{"formula": "ZrMnPd6", "sg": "P4/mmm", "xc": "r²SCAN", "average volume per atom [Å3/atom]": 15.5}
{"formula": "strontium molybdate", "sg": "C2/m, monoclinic", "xc": "HSE", "computed E_gap [eV]": 5.64}
{"formula": "LaCo₂SnSb", "sg": "P4/nmm, tetragonal", "xc": "r²SCAN", "lanthanum electric field gradient (V_zz) [×10²¹ V/m²]": 2.65, "(V_xx − V_yy)/V_zz at the La site": 0.00, "absolute value of the nuclear quadrupole coupling constant of lanthanum [MHz]": 13.2, "highest zero-field quadrupole resonance frequency of the La nuclei [MHz]": 2.83, "tin electric field gradient (V_zz) [×10²¹ V/m²]": -10.7, "(V_xx − V_yy)/V_zz at the Sn site": 0.00}
{"formula": "La3Zn2Ge2", "sg": "Immm", "xc": "r²SCAN", "Zn–Zn nearest-neighbor distance [Å]": 2.43, "minimum zinc–germanium bond distance d_min [Å]": 2.55, "minimum lanthanum–germanium bond distance d_min [Å]": 3.20, "minimum lanthanum–zinc bond distance d_min [Å]": 3.21}
{"formula": "Ba2Ir3PdSb4", "sg": "P-4m2", "xc": "r²SCAN", "density of states at the Fermi level with spin-orbit coupling [per eV per atom]": 0.56}
{"formula": "Ti₂CuGa₃", "sg": "Fmmm, orthorhombic", "xc": "r²SCAN", "formation energy from the elements [eV atom⁻¹]": -0.41}
{"formula": "Ba₅Ti₂As₆", "sg": "Pbam, orthorhombic", "xc": "r2SCAN+rVV10 shifted to the HSE06 gap", "static index of refraction (electronic only)": 3.08, "optical permittivity ε_opt": 9.46, "n at 589 nm": 3.59, "long-wavelength Δn": 0.233, "optical anisotropy Δn (589 nm)": 0.187, "energy at which direct absorption first reaches 1 per micrometre [eV]": 1.31}
{"formula": "C₁₄H₁₆MnN₂O₆", "sg": "P2₁/c, monoclinic", "xc": "r2SCAN+rVV10", "ratio of bulk to shear moduli (K/G)": 2.84, "v_l [km/s]": 4.17, "S-wave velocity V_S [km/s]": 2.04, "average speed of sound [km/s]": 2.30, "θ_D [K]": 327, "glass limit of κ_lat [W m-1 K-1]": 1.0}
{"formula": "HgCdS₂", "sg": "P4̄m2, tetragonal", "xc": "r2SCAN+rVV10", "cadmium electric field gradient (V_zz) [×10²¹ V/m²]": 0.61, "(V_xx − V_yy)/V_zz at the Cd site": 0.00, "sulfur electric field gradient (V_zz) [×10²¹ V/m²]": 2.57, "(V_xx − V_yy)/V_zz at the S site": 0.96, "absolute value of the nuclear quadrupole coupling constant of sulfur [MHz]": 4.32, "highest zero-field quadrupole resonance frequency of the S nuclei [MHz]": 2.47}
{"formula": "Sr2Au2Bi", "sg": "Cmmm", "xc": "r2SCAN+rVV10", "elastic stiffness C11 [GPa]": 97.4, "elastic stiffness C12 [GPa]": 38.9, "elastic stiffness C13 [GPa]": 31.7, "elastic stiffness C22 [GPa]": 99.0, "elastic stiffness C23 [GPa]": 30.2, "elastic stiffness C33 [GPa]": 63.3}
{"formula": "LaRh₂Sn", "sg": "P6₃/mmc, hexagonal", "xc": "r²SCAN", "elastic stiffness C11 [GPa]": 156, "elastic stiffness C12 [GPa]": 83.1, "elastic stiffness C13 [GPa]": 58.5, "elastic stiffness C33 [GPa]": 120, "elastic stiffness C44 [GPa]": 26.2}
{"formula": "Ba₃Fe₂RhO₉", "sg": "P6₃mc, hexagonal", "xc": "r2SCAN+U", "energy above the convex hull [meV per atom]": 0.0, "mass density [g/cm³]": 6.36}
{"formula": "V₂IrPd", "sg": "P4/mmm, tetragonal", "xc": "r²SCAN", "real relative permittivity (n² − k²) at 633 nm": -5.8, "imaginary part of the dielectric function at 633 nm": 37}
{"formula": "Sc₂CuGa₃", "sg": "P3m1, trigonal", "xc": "r²SCAN", "minimum copper–gallium bond distance d_min [Å]": 2.48, "Ga–Ga nearest-neighbor distance [Å]": 2.54, "minimum scandium–copper bond distance d_min [Å]": 2.73, "minimum scandium–gallium bond distance d_min [Å]": 2.81}
{"formula": "Ce₂MgNi₂", "sg": "P4/mbm, tetragonal", "xc": "r²SCAN", "modulus of elasticity in shear [GPa]": 26.8, "modulus of elasticity [GPa]": 71.0, "Poisson ratio": 0.33, "mass density [g/cm³]": 6.88, "K [GPa]": 67.7, "universal anisotropy": 0.24}
{"formula": "Pt₂ZnIn₂", "sg": "Immm, orthorhombic", "xc": "r²SCAN", "absolute value of the nuclear quadrupole coupling constant of indium [MHz]": 126, "highest zero-field quadrupole resonance frequency of the In nuclei [MHz]": 20.8}